DFT results

CaNi2Ge2 (space group I4/mmm, no. 139) by hybrid DFT (HSE06) → density of states within about 0.2 eV of the Fermi level 0.454 states/eV per atom
Pt2Cu5Ni (space group I4/mmm, no. 139), ε_biax = +2% in the (100) plane by DFT (r2SCAN) (remark: doubtful: the average over energy may be far from the value at the Fermi level itself, and can even change the other way) → density of states within about 0.2 eV of the Fermi level 0.651 states/eV per atom
NaLuRuH6 (space group F-43m, no. 216) by LDA (VWN) → calculated smallest direct gap 2.523 eV
TiAu4 (space group I4/m, no. 87), ε_biax = +1.6% in the (110) plane by DFT (r2SCAN) → volume 17.2 Å³ per atom
TaNb3AsBi3 (space group Pmm2) by HISS+SOC → calculated band gap 0.00 eV
ordered In0.75Al0.25As0.5Sb0.25P0.25 (space group Cm, no. 8) by WC (remark: doubtful: it includes the strain energy of another functional's geometry) → energy of mixing from In3AlAs2Sb2 and In3AlAs2P2 in the Cmm2 structure 14.81 meV/atom
potassium hexafluoroantimonate (KSbF6) (space group Fm-3m, no. 225) by hybrid DFT (HSE06) → density 2.422 g/cm³, mean distance to the nearest neighbour 1.990 Å, lattice constant a 9.101 Å; vs observed: KSbF6 (cubic, Ia-3): density = 3.457 g/cm³
MgZrIrIn (space group F-43m, no. 216), under uniaxial strain of -1.5% in the [110] direction by HISS → calculated smallest direct gap 1.952 eV
ZrSiC2 (space group Pmn21, no. 31), with the lattice vectors of TiSiC2 by mBEEF → calculated smallest direct gap 0.821 eV
Sr2CdO2Br2 (space group C2/m) by DFT-PBEsol → electron effective mass 0.36 electron masses
In3GaSe2S2 (space group R3m), +3% uniaxial strain along [11-20] by r2SCAN+D3(BJ) → lattice constant a 3.879 Å, lattice constant c 48.81 Å, density 4.891 g/cm³, mean distance to the nearest neighbour 2.536 Å, shortest distance from In to its first shell of neighbours 2.522 Å, longest distance from In to its first shell of neighbours 2.786 Å
molybdenum monocarbide (MoC) (space group Cmcm, no. 63), 12 GPa by vdW-DF2 (remark: without LO-TO splitting) → highest zone-center phonon 517 cm⁻¹
LaH2I (space group P-3m1) by DFT (LDA) → volume 19.5 Å³ per atom
GaBP2 (space group P-4m2, no. 115), 4 GPa by DFT-PBEsol (remark: doubtful: the gap is so narrow that the bands may be crossed or inverted) → calculated smallest direct gap 0.547 eV
PbGe5C2 (space group Pmm2) by PET-OMAD-S (machine-learned potential) → bulk modulus 84 GPa
beta-nickel monoaluminide by PBEsol+DMFT → largest lasting moment of a d shell in the paramagnet 0.057 μB, largest instantaneous moment of a d shell 0.930 μB, mass enhancement of the quasiparticles 1.160